- rhombohedral FeBiO3 in R3c: AM05 μ_spin(Fe) 3.40 μB [experiment: ordered moment 3.7 μB (perovskite, for Fe, neutron diffraction)]
- gillespite I (FeBaSi4O10): DFT (r2SCAN) μ_spin(Fe) 3.42 μB
- kagome Fe3Sn2 in R-3m: AM05 μ_spin(Fe) 2.05 μB [experiment: ordered moment 2.02 μB (rhombohedral, for Fe, 4.2 K)]
- FeCaSi2O6 in C2/c: RPBE μ_spin(Fe) 3.43 μB
- FeOCl in Pmmn: rVV10 μ_spin(Fe) 3.33 μB
- ilmenite (TiFeO3): LAK μ_spin(Fe) 3.59 μB [experiment: ordered moment 4 μB (ilmenite, for Fe)]
- Fe2LuO4 in R-3m: DFT (r2SCAN) μ_spin(Fe) 3.56 μB
- Fe3P in I-4: MS2 μ_spin(Fe) 2.30 μB [experiment: ordered moment 1.84 μB (Fe3P type, for Fe, Fe(II) site, neutron diffraction)]